The (001) surface of PdNi5 (P2/m) (6.1 Å film) was studied in DFT (PBEsol), where its net magnetization equals 0.65 μB per atom.
The (100) surface of NbMoAs2 (Imm2) (5.0 Å film) was studied in DFT (PBE), where its D(E) averaged from about 0.2 eV below to about 0.2 eV above E_F equals 0.442 states/eV per atom.
The I_S defect (site 1 of 2) in ordered ZnS0.8Te0.2 (I-4m2) (25% I) was studied in DFT (PBEsol), where its theoretical gap between the highest occupied and lowest unoccupied levels equals 0.000 eV.
r-BN was studied in DFT-LDA, where its conduction-band effective mass equals 0.49 m0.
A neutral Se vacancy (site 4 of 4) in TaSSe (P3m1) (36-atom cell, from the pure elements) was studied in PET-OMat-S (machine-learned potential) (remark: doubtful: it includes the strain energy of another functional's geometry), where its defect formation enthalpy ΔH_f equals 2.61 eV.
Within DFT (PBEsol), wurtzite InN(11-20) surface (P63mc) (5.4 Å film) is found to have an E_vac − E_VBM of 5.28 eV.
Within DFT (PBE), the Al_Si defect in A15 Cr3Si (1 in 8) is found to have a ΔE_sub of 1.05 eV.
Na3Cl2Br (P-6m2) was studied in DFT (PBE), where its cell parameter a equals 4.009 Å, its c equals 10.64 Å, its density ρ equals 2.465 g/cm3, its nearest-neighbor distance averaged over all atoms equals 2.891 Å and its separation of the closest pair of atoms equals 2.867 Å.
Within PET-OMAD-S (machine-learned potential), the Mo_Nb defect in C15 NbCr2 (1 in 8) is found to have a ΔE_sub of 0.29 eV.
The Si_Ga defect in GaSb (R3m) (under -1.5% of biaxial strain in the (111) plane, 1 in 16) was studied in DFT (PBE), where its cell parameter a equals 4.328 Å, its c equals 10.88 Å, its mean distance between the dopant and its 4 nearest neighbours equals 2.647 Å and its atomic volume change ΔΩ/Ω_0 equals 0.378 %.
Within PET-OMat-S+D3(BJ) (machine-learned potential), a two-dimensional crystal of BiNbS2Se2 (Pm) (1 layer) is found to have a cleaving energy of 0.37 J/m2.
ordered Al0.875Ga0.125 (Fm-3m) was studied in DFT (PBE), where its E_form equals 0.01 eV per atom.
Within DFT (PBEsol), the V_Co^{×} defect in TiCoSi (P31m) (27-atom cell) is found to have an average displacement of first-nearest-neighbor atoms away from the defect site of 0.001 Å and a maximum host-atom displacement of 0.110 Å.
Within vdW-DF-cx, Al substituting for Sn (next to 3 Ge and 1 Sn) in Sn3Ge2Si (P3m1) (1 in 12) (remark: doubtful: it includes the strain energy of another functional's geometry) is found to have a ΔE_sub of 0.09 eV.
The P_C defect (next to 4 Hf and 2 Ta) in HfTa2C3 (I4/mmm) (1 in 15) was studied in DFT (PBEsol), where its ΔE_sub equals 1.79 eV.
Within DFT (PBEsol), a (10-10) surface slab of ZrN (about 8 Å thick, with Ti for the outermost Zr) is found to have a D(E) averaged from about 0.2 eV below to about 0.2 eV above E_F of 0.373 states/eV per atom.